First-principles data

Fe2Pt2PdNi3 (Pmm2), -1.5% uniaxial strain along [001]; EAM (force field); cell volume per atom: 12.3 Å^3/atom
HfTi3O8 (P2); SevenNet-0 (machine-learned potential); cell volume per atom: 11.0 Å^3/atom